rVV10 gives C10H22MgN4O16P4 [P-1, triclinic] (at 8 GPa) a maximum first-shell O–neighbour separation r_max of 1.759 angstrom and a volumetric change of -16.78 %.